Computed values

According to DFT-PBEsol, Ca2Y3LuO8 (Cm) (remark: doubtful) has a directionally averaged hole effective mass (harmonic mean) of 1.396 m_0.
According to OFR2, BiSn₃Cu₄Ba₂ (P-4m2) (remark: doubtful) has a D(E) averaged from about 0.2 eV below to about 0.2 eV above EF of 0.542 states/eV per atom.